Measurements on VB (Cmcm) find a formation enthalpy of -138.49 kJ/mol, or -0.71768 eV/atom (298 K). Calculations on CrB-type VB with r2SCAN yield a formation energy of -0.92 eV per atom.

Calculations on Sn₇PbSr₈NaK₇HCl₃₈F in P1 with r²SCAN+rVV10 yield a density of 3.37 g/cm³ and a cohesive energy of 3.74 eV/atom.

With r2SCAN, we obtain for K3SrCaY3Mn4O16 in Pm a formation energy of -2.68 eV per atom.

Calculations on Ca₄Sb₂Te in I-42d with r²SCAN+rVV10 yield a density of 4.20 g/cm³, an energy above competing phases of -21 meV/atom and a cohesive energy of 3.86 eV/atom.

Calculations on the (100) surface plane of Pt₄Co₅Mn in C2/m with r2SCAN yield a surface energy of 2.03 J/m².

Experiment gives Sb2Se3 (Pnma) a formation enthalpy of -30.5 kcal/mol, or -0.265 eV/atom (298 K, high-temperature calorimetry). With HSE06+D3, we obtain for Sb₂Se₃ in R-3m a formation energy of -0.26 eV per atom.

With r2SCAN, we obtain for SrRb₃IO₆ in C2/c a magnetic moment of 0.00 μB per atom.

With r2SCAN, we obtain for GaTaPd₂ in Fm-3m a theoretical band gap of 0.00 eV.